| compound | space group | system | method | remark | binding energy to the dislocation (positive = attractive) for a mid-gap Fermi level, charge state -1 at the core and +1 in the bulk [eV] |
|---|---|---|---|---|---|
| hexagonal SiC | P6₃mc | interstitial boron at the basal 90° Shockley partial with an carbon core, 4H polytype, Burgers vector 1/3⟨1-100⟩, line along ⟨11-20⟩, glide plane (0001), core structure: glide set, with the double-period reconstruction, one defect per 12.3 Å of line | dielectric-dependent r²SCAN hybrid on r²SCAN geometries | the same calculation in r2SCAN missed its lab check in Si; the core shifts or is rebuilt, so it depends on the defects' spacing | 5.49 |